Computed values

Task: estimate the LAK + Landauer transport result for the asymmetric 40.5° grain boundary (5 -14 3)/(-5 -13 6) (Σ23) in CsCl-type NiAl (remark: the same calculation in r2SCAN missed its lab check on pure metals' clean boundaries).
Answer: specific resistance 0.826 fΩ m², mean electron reflection probability (incident from the (5 -14 3) grain) 45.1 %, mean electron reflection probability (incident from the (-5 -13 6) grain) 46.4 % and Landauer conductance per area 0.5533 ×10¹⁵ S/m²

Task: estimate the PBEsol + Landauer transport result for the Σ85 (760)[001] symmetric tilt grain boundary in fcc Ir (remark: the same calculation in r2SCAN missed its lab check; a lower structure may exist; the boundary changed form in its last relaxation).
Answer: specific resistance 0.164 fΩ m², mean electron reflection probability 25.0 % and Landauer conductance per area 1.523 ×10¹⁵ S/m²

Task: estimate the LAK + Landauer transport result for the bcc Mo(110) / 4 atomic planes of bcc Ta(110) / bcc W(110) junction (bottom-to-top order, ≤2.7% strain, close-packed directions aligned) (remark: the same calculation in r2SCAN missed its lab check on sharp joins of pure metals; an idealized interface).
Answer: specific resistance 1.75 fΩ m², mean electron reflection probability (incident from the lower Mo) 68.5 %, mean electron reflection probability (incident from the upper W) 50.0 % and Landauer conductance per area 0.3392 ×10¹⁵ S/m²

Q: What does PBEsol + Landauer transport give for the Σ5 (430)/(100)[001] asymmetric tilt grain boundary in fluorite CoSi2 (remark: the same calculation in r2SCAN missed its lab check on pure metals' clean boundaries; its magnetic state is unsure)?
A: The specific resistance is 2.51 fΩ m², the mean electron reflection probability (incident from the (430) grain) is 66.9 %, the mean electron reflection probability (incident from the (100) grain) is 66.8 % and the Landauer conductance per area is 0.2668 ×10¹⁵ S/m².

Task: estimate the LAK + Landauer transport result for the asymmetric 34.3° tilt grain boundary about [110], (-6 6 5)/(1 -1 -3) in bcc Mo (remark: the same calculation in r2SCAN missed its lab check).
Answer: specific resistance 1.07 fΩ m², mean electron reflection probability (incident from the (-6 6 5) grain) 55.0 %, mean electron reflection probability (incident from the (1 -1 -3) grain) 56.1 % and Landauer conductance per area 0.5192 ×10¹⁵ S/m²

Task: estimate the r2SCAN + Landauer transport result for the bcc W(110) / 6 atomic planes of Ta-terminated anti-CdI2-type Ta2N(0001) / bcc W(110) junction (listed from the bottom up, matched at 9:8:9 surface cells, strained by up to 2.1%, close-packed rows parallel) (remark: this method missed its lab check on sharp joins of pure metals; an idealized interface).
Answer: specific resistance 2.38 fΩ m², mean electron reflection probability 65.5 % and Landauer conductance per area 0.2747 ×10¹⁵ S/m²

Task: estimate the PBEsol + Landauer transport result for the Ru(hcp)/Mo(bcc) interface in the (0001)/(110) orientation (stack order bottom → top, 12:11 coincidence-lattice match, strained by at most 2%, twist angle 14° between consecutive crystals' close-packed rows) (remark: the same calculation in r2SCAN missed its lab check; an idealized interface).
Answer: specific resistance 0.840 fΩ m², mean electron reflection probability (incident from the lower Ru) 61.3 %, mean electron reflection probability (incident from the upper Mo) 46.9 % and Landauer conductance per area 0.6435 ×10¹⁵ S/m²

Task: estimate the r2SCAN + Landauer transport result for the fcc Cu(001) / Ru-terminated CsCl-type RuAl(001) junction (stack order bottom → top, 13:10 coincidence-lattice match, strained by at most 1.7%, twist angle 15° between consecutive crystals' close-packed rows) (remark: this method missed its lab check on sharp joins of pure metals; an idealized interface; a layer is distorted or partly rebuilt; a lower structure may exist).
Answer: specific resistance 1.46 fΩ m², mean electron reflection probability (incident from the lower Cu) 60.8 %, mean electron reflection probability (incident from the upper RuAl) 64.9 % and Landauer conductance per area 0.4297 ×10¹⁵ S/m²

Q: What does PBEsol + Landauer transport give for the D022 Al3Nb(112) / 7.3 O atoms per nm² / D022 Al3Nb(112) junction (bottom layer named first, in-plane close-packed rows parallel, upper lead aligned with lower lead) (remark: the same calculation in r2SCAN missed its lab check on sharp joins of pure metals; an idealized interface; sensitive to the cell, as the crystal has few channels; its magnetic state is unsure)?
A: The specific resistance is 11.0 fΩ m², the mean electron reflection probability is 54.3 % and the Landauer conductance per area is 0.04931 ×10¹⁵ S/m².

Q: What does LDA + Landauer transport give for the B20 CoSi(001) / about 10 Å of melt-quenched TaN / B20 CoSi(001) junction (the lowest in energy of 3 small samples, listed from the bottom up, close-packed rows parallel) (remark: the same calculation in r2SCAN missed its lab check on sharp joins of pure metals; a learned potential made the glass; sensitive to the cell, as the crystal has few channels; its magnetic state is unsure)?
A: The specific resistance is 54.9 fΩ m², the mean electron reflection probability is 81.1 % and the Landauer conductance per area is 0.01478 ×10¹⁵ S/m².

Q: What does LAK + Landauer transport give for the Σ29 (520)[001] symmetric tilt grain boundary in rock-salt TiN (remark: the same calculation in r2SCAN missed its lab check on pure metals' clean boundaries)?
A: The specific resistance is 1.55 fΩ m², the mean electron reflection probability is 65.2 % and the Landauer conductance per area is 0.4201 ×10¹⁵ S/m².

Task: estimate the r2SCAN + Landauer transport result for the Σ33 (225)[1-10] symmetric tilt grain boundary in fcc Al (remark: this method missed its lab check; a lower structure may exist; may depend on the cell's size; the boundary changed form in its last relaxation).
Answer: specific resistance 0.396 fΩ m², mean electron reflection probability 36.1 % and Landauer conductance per area 0.9121 ×10¹⁵ S/m²

Task: estimate the PBEsol + Landauer transport result for the Ti-terminated rock-salt TiN(111) / C54 TiSi2(001) junction (bottom → top, 7:3 surface cells, max. strain 2.3%, θ = 18° between close-packed rows of successive crystals, axes a < b < c) (remark: the same calculation in r2SCAN missed its lab check on sharp joins of pure metals; an idealized interface).
Answer: specific resistance 1.69 fΩ m², mean electron reflection probability (incident from the lower TiN) 74.6 %, mean electron reflection probability (incident from the upper TiSi2) 38.7 % and Landauer conductance per area 0.3362 ×10¹⁵ S/m²

Q: What does PBEsol with spin–orbit coupling + Landauer transport give for the Σ41 (338)[1-10] symmetric tilt grain boundary in bcc W (remark: the same calculation in r2SCAN missed its lab check)?
A: The specific resistance is 1.41 fΩ m², the mean electron reflection probability is 52.9 % and the Landauer conductance per area is 0.3746 ×10¹⁵ S/m².

Q: What does LAK + Landauer transport give for Si substituting for Ti at the asymmetric 82° grain boundary (-1 3 -2)/(-1 0 1) in C54 TiSi2 (lowest arrangement found, 9.93 antisite atoms per nm², with a the shortest axis and c the longest) (remark: the same calculation in r2SCAN missed its lab check on pure metals' clean boundaries; a lower structure may exist)?
A: The specific resistance is 3.47 fΩ m², the mean electron reflection probability (incident from the (-1 3 -2) grain) is 68.6 %, the mean electron reflection probability (incident from the (-1 0 1) grain) is 69.3 % and the Landauer conductance per area is 0.1989 ×10¹⁵ S/m².

Q: What does PBEsol + Landauer transport give for the Σ7 (0001) twist grain boundary in hcp Re (remark: the same calculation in r2SCAN missed its lab check)?
A: The specific resistance is 0.565 fΩ m², the mean electron reflection probability is 46.4 % and the Landauer conductance per area is 0.8212 ×10¹⁵ S/m².